* PbSnZnSe3 (I4mm), at 4 GPa: PBEsol calculated band gap 0.00 eV